DFT results

Within SG4, NbS2Cl2 (space group C2/m) (remark: doubtful: it includes the strain energy of another functional's geometry) is found to have a formation energy of -1.06 eV atom⁻¹.

Ga4In2PSb5 (space group P3m1) (biaxially strained by -1.2% in the (11-20) plane) was studied in r²SCAN, where its perpendicular strain ε⊥ along the (11-20) normal equals 0.834 %.

Within optB86b-vdW, beryllium selenide (BeSe) (space group P-3m1) is found to have a min. optical phonon freq. at Γ (imag. as negative) of 88.92 1/cm.

Within HSE06, V5Pd (space group Cmmm) is found to have a min. optical phonon freq. at Γ (imag. as negative) of 150.3 1/cm.

Within PBEsol, Ti2Te (space group I4/mmm) is found to have a ρph(300 K) in the ab plane of 21.78 uOhm cm, a phonon-induced electrical resistivity in the c direction at 300 K of 17.69 uOhm cm, a λe-ph of 0.335 and an electron mean free path at 300 K of 5.956 nm.

Within r²SCAN, CaSe2 (space group C2/m) is found to have an atomic volume of 29.8 Å³ per atom.

AlSCl (space group P3m1) was studied in r2SCAN+D3(BJ), where its atomic volume equals 23.0 Å³ per atom.

Within rev-vdW-DF2, Y3Cu2Al (space group P4/mmm) is found to have a formation energy of -0.35 eV atom⁻¹.

Within SOGGA11, BaMgPtGe2 (space group I-4m2) is found to have an atomic volume of 22.7 Å³ per atom.

RuTiAl (space group I4mm) was studied in AM05, where its net magnetic moment μ equals 0.20 μB per atom.

TiZrW2N4 (space group Amm2) was studied in PET-OMAD-S (machine-learned potential), where its arithmetic mean of the Voigt and Reuss shear moduli equals 196.3 GPa, its VRH Young's modulus equals 482.4 GPa, its Hill-averaged Poisson ratio equals 0.229, its vL (polycrystal) equals 7.031 km s⁻¹, its polycrystalline transverse sound velocity equals 4.170 km s⁻¹ and its Debye temperature derived from elastic moduli equals 630.9 K.

Within optB86b-vdW, WRu2Ni (space group P4/mmm) (-2% uniaxial strain along [001]) is found to have a DOS near EF (about ±0.2 eV) of 0.605 states/eV per atom, an average electron speed at the Fermi level of 4.541 10⁵ m/s, an energy relative to the unstrained structure of 3.963 meV atom⁻¹ and an axial stress under uniaxial loading (tensile positive) of -4.668 GPa.

Within PBEsol, magnesium metastannate (MgSnO3) (space group C2/m) is found to have a min. optical phonon freq. at Γ (imag. as negative) of 83.70 1/cm.

tetraarsenic triselenide (As4Se3) (space group R-3m) was studied in MACE-MPA-0+D3(BJ) (machine-learned potential), where its min. optical phonon freq. at Γ (imag. as negative) equals 50.41 1/cm.

La4Cu2O (space group I4/mmm) was studied in r²SCAN, where its formation energy equals -0.93 eV atom⁻¹.

Within PBEsol, MgHf3N (space group Pm-3m) is found to have a Hill-averaged Poisson ratio of 0.282, a vL (polycrystal) of 4.765 km s⁻¹, a polycrystalline transverse sound velocity of 2.625 km s⁻¹ and a Debye temperature derived from elastic moduli of 337.1 K.

Within HSE06, PdPtH6 (space group R-3) (biaxially strained by -1.6% in the (10-10) plane) is found to have a min. optical phonon freq. at Γ (imag. as negative) of 143.3 1/cm.

LaCoAl5 (space group P4/mmm) was studied in WC, where its DOS near EF (about ±0.2 eV) equals 0.281 states/eV per atom.

Within HSEsol, PbSn2ZnS4 (space group Cm) (-1.5% biaxial strain in the (100) plane) is found to have an atomic volume of 24.0 Å³ per atom.

AgAuS2 (space group C2/m) (+1% uniaxial strain along [100]) was studied in r2SCAN+D3(BJ), where its atomic volume equals 20.1 Å³ per atom.

Within rev-vdW-DF2, ScCuAg (space group I4mm) is found to have an atomic volume of 16.9 Å³ per atom.

NbMoN (space group P4/nmm) was studied in PBEsol+DMFT, where its largest local d moment surviving at long times in the paramagnet equals 0.069 μ_B, its max. d-shell μ_inst equals 1.725 μ_B and its QP mass enhancement equals 1.097.

SrClI (space group P4/nmm) was studied in r2SCAN+D3(BJ), where its total (electronic + ionic) dielectric constant equals 10.0.

Within HSE06, Zr4Ge2CN (space group P-3m1) is found to have a calculated energy band gap of 0.00 eV.